DFT results

r2SCAN+rVV10 gives Bi₂Se₃(0001) on top of LaOF(101) a W_sep of 0.37 J m⁻², a shortest nearest-neighbour distance across the interface of 3.29 Å and a dipole potential step across the interface of 0.07 eV.
r2SCAN with HSE06 band edges gives a largely disordered Tl electrode on ZrO₂, with 7 interfacial O atoms per nm² (remark: a learned potential made the glass; doubtful) a Schottky barrier Φp of 2.721 eV.